When B-doped stepped Ir(211) (one dopant atom on the Ir site 4.6 Å below the surface) (B shifts off the site during geometry optimization) is calculated with rev-vdW-DF2 (remark: this method missed its lab check on pure metals), the substitution energy (B taken from gaseous BH3 minus 3/2 H2, Ir returned to solid Ir) is 0.64 eV. When substitutional Si at a lattice site 1.9 Å below the ferromagnetic Co(0001) surface is calculated with BEEF-vdW on rescaled rev-vdW-DF2 geometries (remark: the same calculation in rev-vdW-DF2 missed its lab check on pure metals), the substitution energy (Si taken from solid Si, Co returned to ferromagnetic solid Co) is -0.70 eV and the segregation energy (from the like site 4.0 Å deep, negative if this site is favored) is 0.14 eV. When the Ru(10-10) slab with a single Ge-for-Ru substitution at 4.6 Å depth is calculated with r2SCAN+rVV10 on rescaled rev-vdW-DF2 geometries (remark: the same calculation in rev-vdW-DF2 missed its lab check on pure metals), the substitution energy (Ge taken from solid Ge, Ru returned to solid Ru) is 0.25 eV. When W in place of one Ni atom in the top plane of the Ni-terminated δ-Ni2Si(100) surface (axes b < a < c) is calculated with r2SCAN+rVV10 on rescaled rev-vdW-DF2 geometries (remark: the same calculation in rev-vdW-DF2 missed its lab check on pure metals; the clean slab may be magnetic; run without spin, though it may be magnetic), the substitution energy (W taken from solid W, Ni returned to ferromagnetic solid Ni) is 2.61 eV. When Mo_Co in CoAl(110) (Al/Co-terminated, site depth 4.1 Å) is calculated with r2SCAN+rVV10 on rescaled rev-vdW-DF2 geometries (remark: the same calculation in rev-vdW-DF2 missed its lab check on pure metals; the slab may have a lower magnetic state), the substitution energy (Mo taken from solid Mo, Co returned to ferromagnetic solid Co) is 2.53 eV. We ran rev-vdW-DF2 on Hf-substituted CoSi2(111) (Si-terminated, one Si → Hf, site depth 4.5 Å) (remark: this method missed its lab check on pure metals; the thin clean slab is slightly more stable with its upper planes slid) and found that its substitution energy (Hf taken from solid Hf, Si returned to solid Si) is 0.36 eV and its segregation energy (from the like site 6.1 Å deep, negative if this site is favored) is -0.01 eV. When Mg in place of one Cu atom 5.4 Å below the Cu(100) surface is calculated with RPBE on rescaled rev-vdW-DF2 geometries (remark: the same calculation in rev-vdW-DF2 missed its lab check on pure metals), the substitution energy (Mg taken from solid Mg, Cu returned to solid Cu) is -0.13 eV. We ran rev-vdW-DF2 on Ru in place of one Pt atom 2.3 Å below the Pt(111) surface (remark: this method missed its lab check on pure metals) and found that its substitution energy (Ru taken from solid Ru, Pt returned to solid Pt) is 0.01 eV and its segregation energy (from the like site 4.6 Å deep, negative if this site is favored) is 0.01 eV. When the Si-terminated tetragonal MoSi2(112) surface with one Si atom at 4.4 Å depth replaced by Pd is calculated with RPBE on rescaled rev-vdW-DF2 geometries (remark: the same calculation in rev-vdW-DF2 missed its lab check on pure metals), the substitution energy (Pd taken from solid Pd, Si returned to solid Si) is 2.21 eV. We ran RPBE on rescaled rev-vdW-DF2 geometries on the Al(111) slab with a single Co-for-Al substitution at 4.7 Å depth (remark: the same calculation in rev-vdW-DF2 missed its lab check on pure metals; a lower magnetic state may have been missed) and found that its substitution energy (Co taken from ferromagnetic solid Co, Al returned to solid Al) is -0.55 eV. We ran RPBE on rescaled rev-vdW-DF2 geometries on the Mo(111) slab with a single Cu-for-Mo substitution at 0.7 Å depth (remark: the same calculation in rev-vdW-DF2 missed its lab check on pure metals) and found that its substitution energy (Cu taken from solid Cu, Mo returned to solid Mo) is 0.32 eV. We ran r2SCAN+rVV10 on rescaled rev-vdW-DF2 geometries on Cu in place of one Ni atom 1.7 Å below the ferromagnetic Ni(100) surface (remark: the same calculation in rev-vdW-DF2 missed its lab check on pure metals) and found that its substitution energy (Cu taken from solid Cu, Ni returned to ferromagnetic solid Ni) is 0.26 eV and its segregation energy (from the like site 5.2 Å deep, negative if this site is favored) is 0.06 eV. When Sb_Si in NiSi(111) (Ni/Si-terminated, site depth 2.5 Å) (b < a < c setting) is calculated with r2SCAN+rVV10 on rescaled rev-vdW-DF2 geometries (remark: the same calculation in rev-vdW-DF2 missed its lab check on pure metals), the substitution energy (Sb taken from gaseous SbH3 minus 3/2 H2, Si returned to solid Si) is 0.06 eV and the segregation energy (from the like site 4.9 Å deep, negative if this site is favored) is -0.10 eV. When substitutional Cu at a top-layer Al site of the Al-terminated θ-CuAl2(001) surface is calculated with BEEF-vdW on rescaled rev-vdW-DF2 geometries (remark: the same calculation in rev-vdW-DF2 missed its lab check on pure metals), the substitution energy (Cu taken from solid Cu, Al returned to solid Al) is 0.16 eV and the segregation energy (from the like site 4.7 Å deep, negative if this site is favored) is -0.09 eV. When In in place of one Rh atom 0.7 Å below the stepped Rh(211) surface is calculated with rev-vdW-DF2 (remark: this method missed its lab check on pure metals), the substitution energy (In taken from gaseous InH3 minus 3/2 H2, Rh returned to solid Rh) is -3.78 eV and the segregation energy (from the like site 4.5 Å deep, negative if this site is favored) is -1.64 eV. When substitutional Ir on the Zr site in amorphous Ni50Zr50 (unweighted average over sites) is calculated with RPBE on r2SCAN geometries (remark: not checked against measurements; a learned potential made the glass; only 2 sites gave a value), the substitution energy (against bulk Ir and bulk Zr) is -0.72 eV.